SevenNet-0 (machine-learned potential) predicts that Sr4HfZr3O12 (P4/m) has an energy of mixing from SrHfO3 and SrZrO3 in the I4/mcm structure of -0.113 meV/atom.